Within DFT-r2SCAN, AlGaNAs in Pmm2, No. 25 is found to have a density of electronic states g(E) within roughly 0.4 eV on either side of the Fermi level of 0.110 states/eV per atom.

Within DFT-r2SCAN, Ru13Ir3 in P4/mmm, No. 123 (in the unit cell of Fe13Ir3) is found to have a density of electronic states g(E) within roughly 0.4 eV on either side of the Fermi level of 1.499 states/eV per atom.

HfMo2CrN4 in P3m1 was studied in DFT-r2SCAN, where its density of electronic states g(E) within roughly 0.4 eV on either side of the Fermi level equals 0.335 states/eV per atom, its spin polarisation in the vicinity of the Fermi level equals 12.97 % and its maximum local spin moment equals 2.351 Bohr magnetons.

Within DFT-HSE06, MoWN2 in P-6m2, No. 187 (external pressure of 20 GPa) is found to have a density of electronic states g(E) within roughly 0.4 eV on either side of the Fermi level of 0.403 states/eV per atom.